Compound	Symmetry	Theory	Remark	Result
cubic Ag (100) on a tetragonal Cu2HgSiTe4 (110) substrate, fit 3	-	r²SCAN+rVV10	this method failed a lab check: work of separation	W_sep 1.23 J m-2
tetragonal CoPt (001) on a cubic InP (100) substrate	-	r²SCAN+rVV10	-	shortest interatomic distance across the interface 2.31 angstrom; interface dipole -0.723 eV
cubic LaSn3 (100) on a trigonal PbSb2O6 (10-12) substrate	-	r²SCAN+rVV10 with HSE06 band edges	this method failed a lab check: a barrier's change between two metals on one substrate	Φ_Bn 0.179 eV; Φ_Bp 3.04 eV
Fm-3m Cu(100) on Pcca BiGaO3(001), fit 3	-	r²SCAN+rVV10	-	shortest interatomic distance across the interface 2.01 angstrom; interface dipole -0.159 eV
TaY–ZrO2 interface	-	r²SCAN with HSE06 band edges	a learned potential made the glass; doubtful	Φ_Bp 4.39 eV
cubic ZrRu (110) on a cubic Cu (100) substrate, fit 4	-	r²SCAN+rVV10	-	W_sep 3.55 J m-2; shortest interatomic distance across the interface 2.52 angstrom; CPD -0.304 eV
I4/mcm W5Si3(100) on I-42d SiO2(001)	-	r²SCAN+rVV10 with HSE06 band edges	this method failed a lab check: a barrier's change between two metals on one substrate	Φ_Bn 2.35 eV; Φ_Bp 5.47 eV
NaPd4Zn8	I4/mmm	r2SCAN meta-GGA	-	ΔE_f -0.37 eV/atom